ordered Ga₀.₈Al₀.₂As (Imm2) (-2.25% strain along the [100] axis, no transverse cell relaxation) was studied in SevenNet-0 (machine-learned potential), where its E_strained − E_unstrained equals 3.875 meV/atom and its uniaxial stress σ (positive in tension) equals -2.360 GPa.
Bi2RuFeO6 (R3) (-2.4% biaxial strain in the (0001) plane) was studied in DFT-PBE (remark: not the ground state), where its density of states within about 0.2 eV of the Fermi energy equals 0.655 states/eV per atom, its largest atomic spin magnetic moment equals 3.433 μB and its ⟨σ_∥⟩ (tension positive) equals -5.180 GPa.